Sn2Pt9V (P4/mmm, No. 123) | r²SCAN | theoretical fundamental gap including spin–orbit effects 0.00 eV
KTl2ReCl8 (P2/m) | r2SCAN+rVV10 | theoretical fundamental gap including spin–orbit effects 0.00 eV
La4GeSbS2 (P2/m, No. 10) | r2SCAN+rVV10 | theoretical fundamental gap including spin–orbit effects 0.00 eV
Ir4RhCo5 (P-1, No. 2) | r²SCAN | theoretical fundamental gap including spin–orbit effects 0.00 eV
Al2PtCo (Fm-3m, No. 225) | r²SCAN | theoretical fundamental gap including spin–orbit effects 0.00 eV
AuZnSb (F-43m) | HSE06 | theoretical fundamental gap including spin–orbit effects 0.00 eV
Sn5Co2Y4 (C2/m, No. 12) | r²SCAN | theoretical fundamental gap including spin–orbit effects 0.00 eV
IrCaSiN (P4/nmm, No. 129) | r²SCAN | theoretical fundamental gap including spin–orbit effects 0.00 eV
CuPtSb (Cmce, No. 64) | HSE06 | theoretical fundamental gap including spin–orbit effects 0.00 eV
InPt8La3 (R3m, No. 160) | r²SCAN | theoretical fundamental gap including spin–orbit effects 0.00 eV
UNTe (P4/nmm, No. 129) | r²SCAN | theoretical fundamental gap including spin–orbit effects 0.00 eV
Mg2Rh5B2Sb (P4/mbm) | r²SCAN | theoretical fundamental gap including spin–orbit effects 0.00 eV
Mn3Te2Se2 (C2/m, No. 12) | r²SCAN | theoretical fundamental gap including spin–orbit effects 0.00 eV
Ga2Ir2ScLa (P-3m1, No. 164) | r²SCAN | theoretical fundamental gap including spin–orbit effects 0.00 eV
Ca2AcSnN (P4/mmm) | HSE06 | theoretical fundamental gap including spin–orbit effects 0.00 eV
Sn6NiDy2 (Cmmm, No. 65) | r²SCAN (remark: 4f levels left out) | theoretical fundamental gap including spin–orbit effects 0.00 eV